Computed values

compound; symmetry; system; theory; work function [eV]; measured
η-MgZn₂; P6₃/mmc; (10-10) surface; DFT (r2SCAN); 3.99; -
B20 OsSi; -; (110) surface; DFT (r2SCAN); 5.35; -
MgMnGa₂; P4/mmm; (110) surface; DFT (r2SCAN); 3.96; -
CaAlRhO₄; Pnma; (111) surface; DFT (r2SCAN); 4.89; -
Ta₆NiOs; Pm-3; (221) surface, NM calculation; DFT (r2SCAN); 3.94; -
Ti₂Hg₄N; P-3m1; (0001) surface; DFT (r2SCAN); 4.44; -
TaB; Cmcm; (150) surface; DFT (r2SCAN); 4.62; TaB (Cmcm): work function = 2.9 eV
WTc3; P63/mmc; (20-21) surface; DFT (r2SCAN); 4.78; -
Heusler Cu₂HfAl; -; (211) surface; DFT (r2SCAN); 3.95; -
V₃Ni₁₀Zn; C2/m; (112) surface, NM calculation; DFT (r2SCAN); 4.96; -
Ba₂O; P-3m1; (0001) surface; r²SCAN+rVV10; 3.19; -
V₃₂N₃; P2/m; (001) surface; DFT (r2SCAN); 4.70; -